DFT results

HSE06-D3(BJ) predicts that the band of the Si-C stretch of CH3 bonded to Mg and Si (mixed with the symmetric Si-C stretch of CH3 bonded to Si; one mode per cell) at the reacting site after the step SiMe3(NMe2) → SiMe3* + NMe2* on bare MgO(100) surface with no adsorbates (1.4 nm² cell) (remark: not checked against measurements; the product may have lower forms) has an infrared intensity per cell for polarization perpendicular to the surface of 3.6 km/mol.
HSE06 on r2SCAN geometries gives an O atom (bonded to 1 In and 2 Ga at 1.82 to 2.08 Å) in amorphous In-Ga-O with In:Ga = 1:2 (defect-free, quenched sample 3) (remark: such values missed their lab check; a learned potential made the glass) an oxygen-17 quadrupolar coupling C_Q of 4.56 MHz.
HSE06 ΔSCF on r2SCAN+rVV10 geometries gives an O atom (bonded to C) of intact adsorbed CoCp(CO)2 on GaN(10-10) (clean surface) (coverage 1.01 per nm²) (remark: its lab check passed, but had no case like this) an O 1s core ionization energy (relative to the vacuum level of the surface with no adsorbate, calibrated using one experimental peak) of 538.36 eV.
r2SCAN ΔSCF on r2SCAN+rVV10 geometries gives a surface Al atom (bonded to 3 O, and to C of the adsorbate; 0.5 Å above the adsorbate-free surface's top heavy atom) beside intact adsorbed C2H2 on bare α-Al2O3(0001) (coverage 0.73 per nm²) an Al 2p3/2 BE shift from the substrate signal of -0.55 eV, an initial-state Al 2p3/2 chemical shift referenced to the substrate signal of -0.87 eV and an Al 2p3/2 XPS shift due to final-state effects, measured from the substrate's own peak of 0.32 eV.
PBEsol on HSE06 geometries predicts that an O vacancy (charge 0; 0.1 Å into the amorphous GeO2 from the interface; nearest its centre are Ge at 1.4 Å, Ge at 1.5 Å and O at 2.2 Å) in a stack of (001)Ge/GeO2 structure (remark: atoms' shifts narrowly missed their lab check; one small model of the interface) has an initial-state Ge 2p BE with the defect minus that without it, for one atom 1.4 Å from the defect center of -0.02 eV, an initial-state Ge 2p BE with the defect minus that without it, for one atom 1.5 Å from the defect center of 0.12 eV, an initial-state O 1s BE with the defect minus that without it, for one atom 2.2 Å from the defect center of -0.13 eV, an initial-state O 1s BE with the defect minus that without it, for one atom 2.3 Å from the defect center of -0.01 eV, an initial-state O 1s BE with the defect minus that without it, for one atom 2.7 Å from the defect center of 0.01 eV and an initial-state O 1s BE with the defect minus that without it, for one atom 3.0 Å from the defect center of -0.17 eV.
r2SCAN on PBEsol geometries predicts that randomly distributed Ir_Ta substitutional defects in cubic Ta (space group Im-3m) (3.0 per 100 lattice sites) has an approx. Ta share of PDOS(E_F) of 99 % and an approx. Ir share of PDOS(E_F) of 1 %.
RPBE on r2SCAN geometries predicts that Ge diffusing by the vacancy mechanism in cubic RuSi (ruthenium silicide) (space group Pm-3m) (on Ru's site, paired with a vacancy of Ru) (remark: not checked against measurements; an upper bound; activation energies built on it missed their lab check) has a barrier to long-range 3D migration of 2.79 eV and a highest saddle-point energy for solute jumps, relative to the most stable solute–vacancy pair of 0.66 eV.
PBEsol ΔSCF on r2SCAN+rVV10 geometries gives a surface Hf atom (bonded to 4 O and 2 H; 0.8 Å below the adsorbate-free surface's top heavy atom) beside reacted Si2H6 (split into H5Si2 (on Hf and O) and H (on Hf)) on clean (001) face of HfO2 in the monoclinic phase (coverage 0.95 per nm²) (remark: its lab check passed, but had no case like this; the surface is metastable, as it has a lower form; its calibration, in a metal, may not carry over; other products may be lower; less sure for a transition metal in a compound) a Hf 4f7/2 core ionization energy (relative to the vacuum level of the surface with no adsorbate, calibrated using one experimental peak) of 21.60 eV.
r2SCAN on r2SCAN+rVV10 geometries predicts that a surface Si atom (bonded to 3 N, and to C of the adsorbate; 0.2 Å below the adsorbate-free surface's top heavy atom) beside intact adsorbed hexafluorobutadiene on pristine β-Si3N4(0001) (coverage 0.67 per nm²) (remark: the surface is metastable, as it has a lower form; at best metastable, as a reacted form is lower) has an initial-state Bader charge of Si (no core hole) of 2.98 e and a Si Bader charge (core-hole state, incl. hole charge) of 2.68 e.
rev-vdW-DF2//r2SCAN+rVV10 gives the reaction 1/2 H2(g) → H(surface) on Ge(111):H with one H on every top-layer Ge atom, plus 4.8 adsorbed H per nm² (1.25 nm² cell) (remark: r2SCAN+rVV10 missed its lab check on metals; a rebuilt layer, which a real surface needn't reach) a mean energy change of the reaction on going from zero to this coverage of 0.25 eV and an incremental reaction energy, averaged from 3.2 per nm² up to this coverage of 0.15 eV.
HISS predicts that an O vacancy adjacent to 2 Y atoms substituted for 2 Hf atoms near the monoclinic HfO2(001)–amorphous SiO2 interface (0.7 Å into the monoclinic HfO2 from interface 1) (remark: one site in one model; a hybrid's energy for a metal is a doubtful reference; not checked against measurements) has a passivation reaction energy (negative if exothermic) exchanging atoms with hcp Y and hcp Hf (Fermi level at mid-gap of monoclinic HfO2) of -0.66 eV.
DFT (r2SCAN) predicts that Ti at the Σ5 (210)[001] symmetric tilt grain boundary in bcc W (one solute atom per 0.90 nm²) (remark: only its sign was checked against measurements) has a change in Griffith work of interfacial separation per solute atom (Rice-Wang, negative if embrittling), solute kept at the site where cleavage finds it of -0.16 eV and a work of separation with solute minus that without, per area (solute not moved to another surface site after cleavage) of -0.03 J m-2.
hybrid DFT (HSE06) gives Co on the Zr site in m-ZrO2 (charge -2, spin 3/2, about C1 symmetry, nucleus: O with 2 Zr at 1.99 to 2.01 Å and 1 Co at 2.16 Å, 2.16 Å from the atom with the most spin) a principal component of A(¹⁷O) with the smallest absolute value of -7.17 MHz, a principal component of A(¹⁷O) with the second-largest magnitude of -7.92 MHz, a largest-magnitude principal value of the ¹⁷O hyperfine tensor of -15.3 MHz and a core contribution to the ¹⁷O Fermi contact term of 1.64 MHz.
PW6B95-D3(BJ)//ωB97X-D3(BJ) gives the post-reaction complex of the ligand exchange HfI4 + Al(C2H5)3 → Hf(C2H5)I3 + Al(C2H5)2I in the gas phase (singlet) (remark: not checked against measurements) a relative enthalpy at 298 K (vs. separated reactants) of -96.3 kJ mol⁻¹.
harmonic transition-state theory on r2SCAN+rVV10//rev-vdW-DF2 gives the reaction Mo(cyclo[CCHCHCHCH])(CO)2(NO)* → Mo(CO)2(NO)* + cyclo[CCHCHCHCH]* on Mo(110) (remark: the same calculation in rev-vdW-DF2 missed its lab check on barriers; a ligand is bound by another atom than usual; an adsorbate's ring lies on the surface, and has nearly left its metal; the barrier may be far too high, as the path may not begin at the reactant's lowest pose) a log10(k_f/s⁻¹) at 200 °C of -2.1, a log10(k_f/s⁻¹) at 300 °C of 0.5 and a log10(k_f/s⁻¹) at 400 °C of 2.4.
HSE06 ΔSCF gives a C atom (bonded to 4 Si at 1.79 to 1.86 Å; 2.7 Å from the defect's centre; 1.6 Å into the 4H-SiC from the interface at the Si face (0001) of 4H-SiC) at interstitial H (charge 0; spin moment 1 μB; 1.1 Å into the amorphous SiO2 from the interface at the Si face (0001) of 4H-SiC) in a stack of 4H-SiC with a nitrided SiO2 dielectric on its polar faces (remark: atoms' shifts narrowly missed their lab check; one small model of the interface; the mean of any spin-split line) a C 1s chemical shift relative to the same atom in the absence of the defect of 0.59 eV.